First-principles data

According to hybrid DFT (HSE06), Mg2SrBa3Si4O14 (#8) (+3% uniaxial strain along [010]) has a mean atomic volume of 15.1 A^3/atom.
According to DFT (r2SCAN), MgZnO2 (C2/m) (at 4 GPa) has a directionally averaged hole effective mass (harmonic mean) of 1.060 m_0.